Computed values

| crystal | space group | case | functional | result |
|---|---|---|---|---|
| RuTaP | Pnma | - | DFT (r2SCAN) | ΔE_f -0.83 eV atom⁻¹ |
| ordered WSe0.25Te1.75 | Pm | +2.4% uniaxial strain along [100], other dimensions held | rev-vdW-DF2 | hole effective mass m_h* harmonically averaged over directions 1.299 m_e; σ (uniaxial, tension positive) 3.078 GPa |